Cr–Sr pair (neutral atoms, isolated), lowest unrestricted SCF solution located by scalar-relativistic Hartree-Fock (remark: unlike r2SCAN's) → net number of unpaired electrons at 1.8 Å 6, net number of unpaired electrons at 2 Å 6, net number of unpaired electrons at 2.2 Å 6